Simulation summary

RuRh (R-3m, #166)
functional: PET-OMat-S (machine-learned potential)
formation energy from the elements: 0.1 eV atom⁻¹

PtAu (R-3m)
functional: SevenNet-0 (machine-learned potential)
formation energy from the elements: 0.0 eV atom⁻¹

HfTiNb2O8 (Cm, #8)
functional: GGA-PBEsol
formation energy from the elements: -2.9 eV atom⁻¹

InCu3O2 (R-3m, #166)
functional: GGA-PBEsol
remark: doubtful
formation energy from the elements: -0.4 eV atom⁻¹

In5GaP5Sb (P3m1)
functional: GGA-PBE
formation energy from the elements: -0.2 eV atom⁻¹

HgSO4 (Pmn21, #31), two-dimensional crystal, 1 layer
functional: PBE+D3(BJ)
formation energy from the elements: -1.0 eV atom⁻¹

Cu4TiS4 (I-42m, #121)
functional: PET-OMAD-S+D3(BJ) (machine-learned potential)
formation energy from the elements: -0.7 eV atom⁻¹

WGeSi (I4mm, #107)
functional: optB86b-vdW
remark: doubtful: it includes the strain energy of another functional's geometry
formation energy from the elements: -0.1 eV atom⁻¹

Li3La3Si4 (Amm2, #38)
functional: GGA-PBE
formation energy from the elements: -0.2 eV atom⁻¹

CdZn3S3Se (Cm, #8)
functional: GGA-PBE
remark: doubtful: it includes the strain energy of another functional's geometry
formation energy from the elements: -0.7 eV atom⁻¹

BaCuNiAs2 (I-4m2, #119)
functional: SevenNet-l3i5 (machine-learned potential)
formation energy from the elements: -0.6 eV atom⁻¹

SnGeSb4Se8 (Cm), sheet, 1 layer
functional: PET-OMAD-S+D3(BJ) (machine-learned potential)
formation energy from the elements: -0.2 eV atom⁻¹

GeSi3 (P3m1, #156)
functional: r²SCAN
formation energy from the elements: 0.0 eV atom⁻¹

Y2TaNbO8 (P1)
functional: MACE-MPA-0 (machine-learned potential)
formation energy from the elements: -3.3 eV atom⁻¹

Cd4Te3Se (P-43m)
functional: GGA-PBEsol
formation energy from the elements: -0.4 eV atom⁻¹

GaAl2PAs2 (P3m1, #156)
functional: PBE+D3(BJ)
remark: doubtful: it includes the strain energy of another functional's geometry
formation energy from the elements: -0.4 eV atom⁻¹

Hg2ZnSeTe2 (I-4m2)
functional: LDA
remark: doubtful: it includes the strain energy of another functional's geometry
formation energy from the elements: -0.1 eV atom⁻¹

TiMn2B6 (R-3m, #166)
functional: LDA
remark: doubtful: it includes the strain energy of another functional's geometry
formation energy from the elements: -0.5 eV atom⁻¹

NaLiAl2Se4 (C2221, #20)
functional: PBE+D3(BJ)
remark: doubtful: it includes the strain energy of another functional's geometry
formation energy from the elements: -1.0 eV atom⁻¹

Ti4InC2Sb (P-6m2, #187)
functional: GGA-PBE
formation energy from the elements: -0.7 eV atom⁻¹

Cs2TiBrICl4 (I4mm, #107)
functional: optB88-vdW
formation energy from the elements: -2.0 eV atom⁻¹

Ni5Cu (Cm, #8)
functional: GGA-PBEsol
remark: doubtful: it includes the strain energy of another functional's geometry
formation energy from the elements: 0.1 eV atom⁻¹

Ti2CN (R-3m, #166)
functional: PET-MAD-S 1.6 (machine-learned potential)
formation energy from the elements: -1.6 eV atom⁻¹

ZnBi2Te4 (R-3m, #166), two-dimensional crystal, 1 layer
functional: MACE-MPA-0 (machine-learned potential)
remark: doubtful: it includes the strain energy of another functional's geometry
formation energy from the elements: -0.2 eV atom⁻¹

In2Al3As4Sb (Cm, #8)
functional: PET-OMAD-S (machine-learned potential)
formation energy from the elements: -0.3 eV atom⁻¹

La3TeS2 (I4/mmm, #139)
functional: WC
formation energy from the elements: -1.9 eV atom⁻¹

NbCoTe2 (P21/c, #14), two-dimensional crystal, 1 layer
functional: GGA-PBE
remark: doubtful: it includes the strain energy of another functional's geometry
formation energy from the elements: -0.3 eV atom⁻¹

In2Ga3As5 (C2, #5)
functional: PBE+D3(BJ)
remark: doubtful: it includes the strain energy of another functional's geometry
formation energy from the elements: -0.2 eV atom⁻¹

Ge11Si (P3m1)
functional: GGA-PBE
remark: doubtful: it includes the strain energy of another functional's geometry
formation energy from the elements: 0.0 eV atom⁻¹

WMoS3Te (Pm, #6), two-dimensional crystal, 1 layer
functional: r²SCAN+rVV10
remark: doubtful: it includes the strain energy of another functional's geometry
formation energy from the elements: -0.7 eV atom⁻¹

HfGeO4 (I41/a)
functional: GGA-PBEsol
formation energy from the elements: -2.7 eV atom⁻¹

Si5GeN8 (R-3m, #166)
functional: MACE-MPA-0 (machine-learned potential)
formation energy from the elements: -0.8 eV atom⁻¹